monoclinic In2Al2Te5S in Cm / r²SCAN+D3(BJ) / Γ-point frequency of the computational cell's topmost phonon branch 395.0 cm^-1